Simulation summary

- CoCO3 in Pnma: r²SCAN+U vibrational Helmholtz free energy at 50 K 105 meV per atom, vibrational Helmholtz free energy at 100 K 104 meV per atom, vibrational Helmholtz free energy at 200 K 97 meV per atom, vibrational Helmholtz free energy at 298 K 84 meV per atom, vibrational Helmholtz free energy at 600 K 14 meV per atom, vibrational Helmholtz free energy at 1000 K -128 meV per atom
- β-MoB: r²SCAN vibrational Helmholtz free energy at 50 K 72 meV per atom, vibrational Helmholtz free energy at 100 K 72 meV per atom, vibrational Helmholtz free energy at 200 K 65 meV per atom, vibrational Helmholtz free energy at 298 K 51 meV per atom, vibrational Helmholtz free energy at 600 K -26 meV per atom, vibrational Helmholtz free energy at 1000 K -182 meV per atom
- BiSc2RuO8 in Cmmm: r²SCAN vibrational Helmholtz free energy at 50 K 66 meV per atom, vibrational Helmholtz free energy at 100 K 65 meV per atom, vibrational Helmholtz free energy at 200 K 57 meV per atom, vibrational Helmholtz free energy at 298 K 42 meV per atom, vibrational Helmholtz free energy at 600 K -41 meV per atom, vibrational Helmholtz free energy at 1000 K -207 meV per atom
- LiAuI4 in P21/c: r²SCAN+rVV10 vibrational Helmholtz free energy at 50 K 17 meV per atom, vibrational Helmholtz free energy at 100 K 8 meV per atom, vibrational Helmholtz free energy at 200 K -24 meV per atom, vibrational Helmholtz free energy at 298 K -68 meV per atom, vibrational Helmholtz free energy at 600 K -247 meV per atom, vibrational Helmholtz free energy at 1000 K -544 meV per atom
- SrGa2S4 in Fddd: r²SCAN vibrational Helmholtz free energy at 50 K 39 meV per atom, vibrational Helmholtz free energy at 100 K 35 meV per atom, vibrational Helmholtz free energy at 200 K 19 meV per atom, vibrational Helmholtz free energy at 298 K -8 meV per atom, vibrational Helmholtz free energy at 600 K -130 meV per atom, vibrational Helmholtz free energy at 1000 K -352 meV per atom
- Ba2Cd2Sb3 in C2/m: r²SCAN+rVV10 vibrational Helmholtz free energy at 50 K 16 meV per atom, vibrational Helmholtz free energy at 100 K 7 meV per atom, vibrational Helmholtz free energy at 200 K -25 meV per atom, vibrational Helmholtz free energy at 298 K -68 meV per atom, vibrational Helmholtz free energy at 600 K -247 meV per atom, vibrational Helmholtz free energy at 1000 K -544 meV per atom
- CrSi2 in Fddd: r²SCAN vibrational Helmholtz free energy at 50 K 61 meV per atom, vibrational Helmholtz free energy at 100 K 60 meV per atom, vibrational Helmholtz free energy at 200 K 54 meV per atom, vibrational Helmholtz free energy at 298 K 40 meV per atom, vibrational Helmholtz free energy at 600 K -40 meV per atom, vibrational Helmholtz free energy at 1000 K -203 meV per atom
- Rb2NaVOF5 in I4mm: r²SCAN+U vibrational Helmholtz free energy at 50 K 46 meV per atom, vibrational Helmholtz free energy at 100 K 43 meV per atom, vibrational Helmholtz free energy at 200 K 28 meV per atom, vibrational Helmholtz free energy at 298 K 3 meV per atom, vibrational Helmholtz free energy at 600 K -113 meV per atom, vibrational Helmholtz free energy at 1000 K -323 meV per atom
- Ca2PtO4 in Cmmm: r²SCAN vibrational Helmholtz free energy at 50 K 64 meV per atom, vibrational Helmholtz free energy at 100 K 63 meV per atom, vibrational Helmholtz free energy at 200 K 54 meV per atom, vibrational Helmholtz free energy at 298 K 39 meV per atom, vibrational Helmholtz free energy at 600 K -46 meV per atom, vibrational Helmholtz free energy at 1000 K -214 meV per atom
- NaBr·2H2O in P21/c: r²SCAN+rVV10 vibrational Helmholtz free energy at 50 K 174 meV per atom, vibrational Helmholtz free energy at 100 K 172 meV per atom, vibrational Helmholtz free energy at 200 K 160 meV per atom, vibrational Helmholtz free energy at 298 K 142 meV per atom, vibrational Helmholtz free energy at 600 K 57 meV per atom, vibrational Helmholtz free energy at 1000 K -100 meV per atom
- Cs3BP2 in C2/c: r²SCAN+rVV10 vibrational Helmholtz free energy at 50 K 33 meV per atom, vibrational Helmholtz free energy at 100 K 25 meV per atom, vibrational Helmholtz free energy at 200 K -6 meV per atom, vibrational Helmholtz free energy at 298 K -46 meV per atom, vibrational Helmholtz free energy at 600 K -212 meV per atom, vibrational Helmholtz free energy at 1000 K -489 meV per atom
- Li2(BH4)(NH2) in R-3: r²SCAN vibrational Helmholtz free energy at 50 K 189 meV per atom, vibrational Helmholtz free energy at 100 K 188 meV per atom, vibrational Helmholtz free energy at 200 K 183 meV per atom, vibrational Helmholtz free energy at 298 K 174 meV per atom, vibrational Helmholtz free energy at 600 K 122 meV per atom, vibrational Helmholtz free energy at 1000 K 13 meV per atom
- Cs4PbCl6 in R-3c: r²SCAN+rVV10 vibrational Helmholtz free energy at 50 K 15 meV per atom, vibrational Helmholtz free energy at 100 K 6 meV per atom, vibrational Helmholtz free energy at 200 K -28 meV per atom, vibrational Helmholtz free energy at 298 K -74 meV per atom, vibrational Helmholtz free energy at 600 K -258 meV per atom, vibrational Helmholtz free energy at 1000 K -562 meV per atom
- Ca2MnTaO6 in P21/m: r²SCAN+U vibrational Helmholtz free energy at 50 K 63 meV per atom, vibrational Helmholtz free energy at 100 K 62 meV per atom, vibrational Helmholtz free energy at 200 K 53 meV per atom, vibrational Helmholtz free energy at 298 K 36 meV per atom, vibrational Helmholtz free energy at 600 K -51 meV per atom, vibrational Helmholtz free energy at 1000 K -223 meV per atom
- Rb2MgTe2 in Ibam: r²SCAN+rVV10 vibrational Helmholtz free energy at 50 K 17 meV per atom, vibrational Helmholtz free energy at 100 K 8 meV per atom, vibrational Helmholtz free energy at 200 K -25 meV per atom, vibrational Helmholtz free energy at 298 K -69 meV per atom, vibrational Helmholtz free energy at 600 K -249 meV per atom, vibrational Helmholtz free energy at 1000 K -547 meV per atom
- CaSc2S4 in Pnma: r²SCAN vibrational Helmholtz free energy at 50 K 40 meV per atom, vibrational Helmholtz free energy at 100 K 38 meV per atom, vibrational Helmholtz free energy at 200 K 25 meV per atom, vibrational Helmholtz free energy at 298 K 1 meV per atom, vibrational Helmholtz free energy at 600 K -112 meV per atom, vibrational Helmholtz free energy at 1000 K -321 meV per atom